Computed values

r²SCAN gives LaCeIr2Ga6 (space group Amm2) (+1% biaxial strain in the (001) plane) a distance from La to its farthest first-shell neighbor of 3.425 Å and an ε_⊥ (normal to the (001) plane) of -1.166 %.